Calculated properties

According to HSE06 hybrid DFT, the point defect Pd_Bi in BiSbTe3 [No. 10] (ordered phase of the alloy) (remark: an unsure finite-size correction; spin-orbit coupling matters here, and is left out; less sure for a partly filled d or f shell; a charge may not be stable; this method missed its lab check) has an ε(−/3−) − E_v of 0.40 eV and an E_c − ε(−/3−) of 0.23 eV.

At the dielectric-dependent range-separated hybrid r²SCAN level, Ag adatom on free-standing monolayer InSe (remark: such values missed their lab check) shows an ε(+/0) − E_v of 2.28 eV, an E_c − ε(+/0) of 0.90 eV, an ε(+1/0) − E_vac of -4.66 eV, an ε(0/−) − E_v of 2.74 eV, an E_c − ε(0/−) of 0.44 eV and an ε(0/-1) − E_vac of -4.21 eV.

At the DD-RSH-CAM + a hydrogenic model with r²SCAN's band mass level, the point defect Li_Ge in Ge4SeS3 [No. 2] (alloy with ordered site occupancy, 2i crystallographic site with 3 adjacent sulfur atoms, 2.44 Å away on average) (remark: this method missed its lab check) shows an ε(0/−) − E_v of 0.04 eV and an E_c − ε(0/−) of 1.53 eV.

At the DD-r²SCAN level, Cu_Zn-V_Zn in wurtzite ZnO [No. 186] (spin-polarized, total moment 2 μB at charge state -1 and 1 μB at charge state -2, not the lowest-energy structure but a metastable one at charge state -1) shows an ε(−/2−) − E_v of 1.51 eV and an E_c − ε(−/2−) of 1.84 eV.

At the G0W0 from r²SCAN + r²SCAN relaxation energies level, the point defect Ta_i in rhombohedral TiBaO3 (remark: a lower state may be missing; spin-orbit coupling matters here, and is left out; less sure for a partly filled d or f shell; an unsure finite-size correction; the host's gap is unsure; the guest may have taken a host atom's site; not converged with the cell's size; not checked against measurements) shows an ε(5+/4+) − E_v of 1.67 eV.

According to rev-vdW-DF2, an adatom of Pd on free-standing monolayer GaS (remark: the same atoms are lower as another defect; an unsure charge correction; such values missed their lab check) has an ε(−/2−) − E_v of 2.84 eV, an E_c − ε(−/2−) of -0.41 eV and an ε(-1/-2) − E_vac of -3.60 eV.

At the HSE06 hybrid DFT level, Au_Si-H_i in diamond cubic Si (charge-state-specific ground-state geometry) (remark: the spin is unsure) shows an ε(0/−) − E_v of 0.64 eV, a shift per unit pressure of the (0/-1) defect level measured from the valence band edge, E_T − E_V of -10 meV/GPa and a pressure coefficient of E_C − ε(0/-1) of -7 meV/GPa.

At the DD-r²SCAN level, Zr_Ga-V_Ga in β-Ga2O3 (charge-state-specific ground-state geometry) (remark: its two charges lie on unlike sites or axes; not checked against measurements) shows an ε(0/2−) − E_v of 2.74 eV, a shift per unit pressure of the (0/-2) defect level measured from the valence band edge, E_T − E_V of 13 meV/GPa and a pressure coefficient of E_C − ε(0/-2) of 32 meV/GPa.